B3LYP-D4/C-PCM with no outer waters predicts that aqueous [Ba(C2H7O7P2)(H2O)6]⁺ (dodecahedral, singlet, ligand bound by 2 phosphoryl O, protonated at alcohol O and phosphoryl O ×3; ligand, in any protonation state: 1-hydroxyethane-1,1-diphosphonate) has a shortest bond length from Ba to the ligand's phosphoryl O of 2.751 Å, a longest bond length from Ba to the ligand's phosphoryl O of 2.779 Å, a shortest bond length from Ba to water of 2.810 Å and a longest bond length from Ba to water of 2.847 Å.